Calculations on substitutional phosphorus on the silicon site in β-Si3N4 (charge -3, P relaxed off the site, like an interstitial beside a vacancy) with HSE06 yield a distance from P to N (the nearest N among the neighbors of P and of its starting site) of 1.77 Å, a stretching force constant between P and N (the nearest N among the neighbors of P and of its starting site) of 11.9 eV/Å², a distance from P to N (the 2nd nearest N among the neighbors of P and of its starting site) of 1.78 Å, a stretching force constant between P and N (the 2nd nearest N among the neighbors of P and of its starting site) of 14.4 eV/Å², a distance from P to Si (the nearest Si among the neighbors of P and of its starting site) of 2.23 Å and a stretching force constant between P and Si (the nearest Si among the neighbors of P and of its starting site) of 7.9 eV/Å².